Computed values

InGaZnO4 [P2/m], Al on Zn's site next to a vacancy of In, with its cations ordered, in its lowest form at each charge by HSEsol (remark: not checked against measurements) => transition level above valence band (-1/-2) 1.17 eV, pressure coefficient of the transition level's height above the valence band (-1/-2) -4 meV/GPa, pressure coefficient of the transition level's depth below the conduction band (-1/-2) 27 meV/GPa
reaction Rh(C2H4)(acac)* → Rh(acac)* + C2H4* on Rh(211), acac: acetylacetonate by r2SCAN+rVV10//rev-vdW-DF2 (remark: this method puts whole depositions too far uphill; the slab's lower magnetic state isn't used) => reaction energy (each species adsorbed separately) -0.42 eV
hydrogen-covered Si(001)-(2×1) surface, apart from the reaction site, with one phosphorus atom directly underneath that site, reaction SiH2Cl2(g) → SiH2Cl* + Cl* (dissociative adsorption) at the two atoms of one dimer (bare Si and bare Si), surface supercell of 2.36 nm² by rev-vdW-DF2//r2SCAN+rVV10 (remark: r2SCAN+rVV10 missed its lab check on barriers; a lower path may exist) => activation barrier (from the adsorbed state) 0.23 eV, transition-state energy (relative to the separated reactants) -0.09 eV, reverse barrier (from an intermediate) 1.33 eV, overall barrier (largest rise from any state to a later one) 0.23 eV
gas-phase reaction Bi(SiH3)3 → Bi(SiH3)2 + SiH3 by a collision-limit estimate on ωB97M(2)//PBE0-D3(BJ) (remark: not checked against measurements) => log10 of an upper bound on the high-pressure rate constant in s⁻¹ (200 °C) -6.7, log10 of an upper bound on the high-pressure rate constant in s⁻¹ (300 °C) -2.3, log10 of an upper bound on the high-pressure rate constant in s⁻¹ (400 °C) 0.7